hexagonal Mo-Ir-Co compound Mo₂Ir₃Co₃ (P6̄m2), W_Mo (site 1 of 2), 1 in every 6 substituted by PBEsol+DMFT -> largest paramagnetic-state d-shell local moment at long times 0.415 μ_B, maximum short-time (τ = 0) d-shell moment 1.772 μ_B
cubic V (Im3̄m), Sn_V, 1 in every 32 substituted by TM -> density of states within about 0.4 eV of the Fermi energy 1.487 states/eV per atom
cubic PtAsN (P2₁3) by PET-OMAD-S (machine-learned potential) -> Voigt–Reuss–Hill shear modulus 109.3 GPa, polycrystalline Young's modulus (Hill) 277.6 GPa, highest zone-center phonon frequency of the computed cell 655.3 cm^-1, mixing enthalpy with respect to Pa3̄ PtN₂ and Pa3̄ PtAs₂ 168.5 meV per atom, Poisson's ratio (Hill) 0.270, longitudinal wave speed c_L in a polycrystal 5.400 km s⁻¹
triclinic titanium aluminum oxide (Ti₇AlO₁₂) (P1) by SevenNet-0 (machine-learned potential) -> transverse wave speed c_T in a polycrystalline solid 3.528 km s⁻¹, Debye characteristic temperature from elastic data 546.5 K